{"formula": "rhombohedral LuScO₂", "sg": "#166", "xc": "DFT (r2SCAN)", "lowest optical phonon at the zone centre (negative if imaginary) [cm⁻¹]": 131.1}
{"formula": "tetragonal Y₂SiMoO₈", "sg": "#82", "case": "under biaxial strain of +2.4% in the (001) plane", "xc": "DFT (r2SCAN)", "remark": "without LO-TO splitting", "highest zone-center phonon frequency [cm⁻¹]": 878}
{"formula": "ScTiNi4", "sg": "F-43m", "xc": "PET-OMat-S (machine-learned potential)", "bulk modulus [GPa]": 160}
{"formula": "orthorhombic Ca₃BrCl₅", "sg": "#38", "xc": "MS2", "mean electron effective mass [electron masses]": 0.98}
{"formula": "trigonal Sc₂AuGa₃", "sg": "#156", "xc": "PET-OMat-S (machine-learned potential)", "shear modulus (Hill average) [GPa]": 50.46, "Young's modulus (Hill average) [GPa]": 126.9, "elastic constant C11 [GPa]": 164.6, "elastic constant C12 [GPa]": 78.25, "elastic constant C13 [GPa]": 47.34, "elastic constant C33 [GPa]": 125.1}
{"formula": "monoclinic In₃GaSe₃S", "sg": "#8", "case": "uniaxial [001] strain of +1%", "xc": "rVV10", "lowest optical phonon at the zone centre (negative if imaginary) [cm⁻¹]": 41.18}
{"formula": "TiCuB", "sg": "P-3m1", "xc": "DFT (PBEsol)", "formation energy [eV per atom]": -0.5}
{"formula": "tetragonal IrPtSn₄", "sg": "#123", "xc": "PET-OMat-S (machine-learned potential)", "remark": "without LO-TO splitting", "highest zone-center phonon frequency [cm⁻¹]": 163}
{"formula": "orthorhombic VWMo₂Si₈", "sg": "#47", "xc": "DFT (r2SCAN)", "density of states within about 0.4 eV of the Fermi level [states/eV per atom]": 0.242}
{"formula": "CdRhNiPb", "sg": "F-43m", "xc": "MACE-MPA-0 (machine-learned potential)", "volume [Å³ per atom]": 17}
{"formula": "tetragonal Ni₅Au", "sg": "#123", "xc": "optB88-vdW", "net magnetic moment [μB per atom]": 0.4}
{"formula": "trigonal TiV₂SiC₄", "sg": "#156", "xc": "DFT (PBEsol)", "formation energy [eV per atom]": 0.0}
{"formula": "hexagonal AuIn", "sg": "#194", "xc": "hybrid DFT (HSE06)", "formation energy [eV per atom]": -0.2, "observed": "AuIn (phase not stated): formation enthalpy = -10.8 kcal/mol (298.15 K)"}
{"formula": "tetragonal ordered Ge₀.₁₂₅Si₀.₈₇₅", "sg": "#121", "case": "under biaxial strain of +1% in the (001) plane", "xc": "GFN1-xTB (tight binding)", "energy relative to the unstrained cell [meV/atom]": 1.752, "mean in-plane stress, positive in tension [GPa]": 1.244}
{"formula": "tetragonal Y₃Ru₂In", "sg": "#123", "xc": "DFT (PBEsol)", "formation energy [eV per atom]": -0.4}
{"formula": "cubic Ca₃PbF₈", "sg": "#221", "xc": "optPBE-vdW", "longitudinal speed of sound in a polycrystal [km/s]": 5.220, "transverse speed of sound in a polycrystal [km/s]": 2.717, "elastic Debye temperature [K]": 367.5}
{"formula": "orthorhombic Li₂CdSiSe₂Te₂", "sg": "#42", "xc": "DFT (PBEsol)", "bulk modulus [GPa]": 33}
{"formula": "monoclinic La₂C₂N₄ClF", "sg": "#6", "xc": "DFT (r2SCAN)", "mean distance from F to its 14 nearest neighbours [Å]": 3.161, "mean distance from Cl to its 14 nearest neighbours [Å]": 3.132}
{"formula": "trigonal Ta₂HfSiC₄", "sg": "#156", "xc": "hybrid DFT (HSE06)", "density of states within about 0.2 eV of the Fermi level [states/eV per atom]": 0.273, "shear modulus (Hill average) [GPa]": 70.17, "Young's modulus (Hill average) [GPa]": 189.0, "elastic constant C11 [GPa]": 333.3, "elastic constant C12 [GPa]": 132.2, "elastic constant C13 [GPa]": 134.1}
{"formula": "orthorhombic NbPtSi", "sg": "#62", "xc": "DFT (LDA)", "formation energy [eV per atom]": -0.9}
{"formula": "trigonal Ti₆Al₂N", "sg": "#164", "xc": "DFT (LDA)", "remark": "doubtful: it includes the strain energy of another functional's geometry", "formation energy [eV per atom]": -0.8}
{"formula": "tetragonal CaAg₄Zn₂", "sg": "#139", "xc": "DFT (PBEsol)", "density of states within about 0.2 eV of the Fermi level [states/eV per atom]": 0.355, "shear modulus (Hill average) [GPa]": 18.40, "Young's modulus (Hill average) [GPa]": 51.51, "elastic constant C11 [GPa]": 102.7, "elastic constant C12 [GPa]": 86.93, "elastic constant C13 [GPa]": 58.43}
{"formula": "SnPb5O8", "sg": "P-1", "xc": "r2SCAN+rVV10", "formation energy [eV per atom]": -1.3}
{"formula": "trigonal zinc silicon nitride", "sg": "#156", "case": "at 3 GPa", "xc": "DFT (LDA)", "calculated band gap [eV]": 1.0}